Computed values

compound; space group; system; method; remark; substitution energy E_sub [eV]
MoNbN2; P-6m2, hexagonal; Ta(Nb) defect, 1 out of 8; r²SCAN; -; 0.03
Al2GaInN4; R3m, rhombohedral; Sc(In) defect, 1 out of 4; PET-OMAD-S (machine-learned potential); -; -3.77
MoW2TaN4; P-3m1, trigonal; Nb(Ta) defect, 1 out of 4; PBEsol; -; -0.18
Re2Nb3Sc; Cm, monoclinic; Zr(Sc) defect, 1 out of 6; r²SCAN; doubtful: it includes the strain energy of another functional's geometry; -0.17